| formula | case | method | remark | result |
|---|---|---|---|---|
| α-cristobalite SiO2(101) terminated by 4.9 non-geminal single silanol groups per nm² | reaction O-H* + BCl3 → O-BCl2* + HCl (first ligand exchange), A = 1.63 nm² per surface cell | r²SCAN+rVV10 | - | zero-point vibrational contribution to ΔE_ads in the pre-reaction state 0.04 eV |
| clean (0001) facet of Ru | reaction AcOH → C2H3O2* + H* (by C-H scission; AcOH = acetic acid), cell footprint 1.01 nm², gas pressure set to 10 Pa | transition-state theory on optB88-vdW//r²SCAN+rVV10 | r2SCAN+rVV10 missed its lab check on sticking probabilities; assumes that the H is carried off | base-10 logarithm of the per-site net rate in s⁻¹ at 150 °C, assuming no competing reactions 3.4; base-10 logarithm of the per-site net rate in s⁻¹ at 250 °C, assuming no competing reactions 2.6; base-10 logarithm of the per-site net rate in s⁻¹ at 350 °C, assuming no competing reactions 2.0; base-10 logarithm of the per-site net rate in s⁻¹ at 450 °C, assuming no competing reactions 1.6 |
| Nb(110) with a terrace Cl density of 3.3 per nm² | etch step *NbO + *Cl → NbOCl(g) (the Nb is an adatom, and takes Cl from the terrace), surface area of 1.23 nm² per cell | RPBE//r²SCAN+rVV10 | not checked against measurements; the open-shell product is less sure | energy to desorb the gaseous product 3.72 eV; desorption energy of the gaseous product relative to its most stable adsorbed state found 4.06 eV |
| FE PbTiO3 (tetragonal, P4mm, (001) orientation) between the Ru-terminated faces of two RuAl(001) electrodes shorted together | 17 cation layers, TiO2-terminated, CsCl-type RuAl strained to match the film, abrupt interfaces, single domain | spin-polarized r²SCAN+rVV10 on geometries relaxed without spin | the same calculation in r2SCAN+rVV10 missed its lab check; the electrode is strained by up to 8.0%; carriers spilled into the film in r2SCAN+rVV10, so barriers and fields reflect a pinned band edge, not the interface; includes any change in the interface's bonding | n-type Schottky barrier for P away from the electrode relative to P toward it 0.94 eV |
| the gas-phase reaction AlMe2(OPh) → AlMe2 + OPh | - | a collision-limit estimate on ωB97M(2)//PBE0-D3(BJ) | not checked against measurements | upper limit of log10 k∞ (k∞ in s⁻¹) at 200 °C -28.8; upper limit of log10 k∞ (k∞ in s⁻¹) at 300 °C -20.5; upper limit of log10 k∞ (k∞ in s⁻¹) at 400 °C -14.6 |
| OH-covered monoclinic HfO2(-111) (2.3 terminal OH nm⁻², 2.3 bridging OH nm⁻²) | band of the O-H stretch of hydrogen-bonded OH bonded to two Hf (2 modes per cell) at the reacting site before the step O-H* + HfBr4 → O-HfBr3* + HBr, in-plane cell area of 1.3 nm² | r²SCAN+rVV10 | - | average length of the bonds undergoing the stretching vibration 0.997 angstrom; Cartesian force constant of the bonded pair projected onto the bond axis 34.0 eV/Å²; hydrogen-to-oxygen distance in the hydrogen bond 1.73 angstrom |
| m-ZrO2 | C-for-O substitution (CO), net charge -1, electron spin 1/2, host O site with 4 bonds to Zr averaging 2.21 Å, symmetry close to C1 | HSE06 hybrid DFT | this charge is never the stable one | N↑ − N↓ summed over all C atoms 0.70 electrons; N↑ − N↓ summed over all O atoms 0.18 electrons; N↑ − N↓ summed over all Zr atoms 0.13 electrons |
| gas-phase reaction Fe(CO)4(PF3) → Fe(CO)3(PF3) + CO | - | ωB97M-V//PBE0-D3(BJ) | this method missed its lab check; unsure, as CCSD(T) disagrees | BDE at 298 K 138.5 kJ mol⁻¹; G(products) − G(reactants) at 298 K and 1 bar 86 kJ mol⁻¹; G(products) − G(reactants) at 500 K and 1 bar 51 kJ mol⁻¹; G(products) − G(reactants) at 700 K and 1 bar 15 kJ mol⁻¹ |